(O2)RhF6 [P-1]; r2SCAN+rVV10; mean Bader basin volume (Rh) 9.0 Å³; mean Bader basin volume (O) 13.0 Å³; mean Bader basin volume (F) 14.0 Å³
C8H8Br2CdN2S2 [P-1]; r2SCAN+rVV10; mean Bader basin volume (N) 14.0 Å³; mean Bader basin volume (H) 6.6 Å³; mean Bader basin volume (Cd) 16.9 Å³; mean Bader basin volume (C) 9.7 Å³; mean Bader basin volume (S) 24.1 Å³; mean Bader basin volume (Br) 37.3 Å³